Mn at the Σ5 (001) twist grain boundary in fcc Rh (substituting on the most open Rh site, one solute atom per 0.72 nm²) was studied in DFT (r2SCAN) (remark: this method missed its lab check), where its energy change on moving the solute from a substitutional site in bulk Rh to the segregation site equals -0.17 eV.